DFT results

Calculations on the reaction Zn (adatom) + In (top layer) → Zn (top layer) + In (adatom) (an adatom's exchange into the top layer) on clean (110) surface of InP (1.47 nm² cell) with r2SCAN+rVV10 yield a Bader charge of the reacting Zn atom at the transition state of 0.54 e and a Bader charge of the reacting In atom at the transition state of 0.53 e.
With r2SCAN+rVV10, we obtain for the ligand transfer F* + AlH(CH3)2 → H* + AlF(CH3)2, which hands H to a top Zn atom (originally bonded to 4 F and 1 O) on fluorinated wurtzite ZnO(10-10) with 11.9 F/nm² (1.34 nm² cell) (remark: the surface is metastable, as it has a lower form) a Bader charge of the reacting Zn atom at the transition state of 1.11 e, a Bader charge of the reacting F atom at the transition state of -0.78 e, a Bader charge of the reacting Al atom at the transition state of 2.40 e and a Bader charge of the reacting H atom at the transition state of -0.37 e.